{"compound": "double perovskite YBa2SbO6", "method": "DFT (LDA)", "average electron effective mass [m_0]": 0.41}
{"compound": "trigonal Al5Ag4Ni", "space_group": "P3m1, no. 156", "system": "-2% biaxial strain in the (0001) plane", "method": "DFT (r2SCAN)", "density of electronic states g(E) within roughly 0.2 eV on either side of the Fermi level [states/eV per atom]": 0.350, "total energy per atom referenced to zero strain [meV atom⁻¹]": 7.747, "average in-plane normal stress (+ tensile, − compressive) [GPa]": -3.825}
{"compound": "tetragonal Al3Cr4Hf", "space_group": "P4/mmm, no. 123", "method": "MACE-MPA-0 (machine-learned potential)", "Voigt–Reuss–Hill shear modulus [GPa]": 66.73, "isotropic Young's modulus in the Voigt–Reuss–Hill (VRH) scheme [GPa]": 164.9, "c11 [GPa]": 167.0, "c12 [GPa]": 82.62, "c13 [GPa]": 73.41, "c33 [GPa]": 146.1}
{"compound": "orthorhombic Al3GaP2Sb2", "space_group": "Amm2, no. 38", "method": "hybrid DFT (HSE06)", "calculated smallest valence-to-conduction band gap at the same k-point [eV]": 1.129, "hole effective mass mh* harmonically averaged over directions [m_0]": 0.220}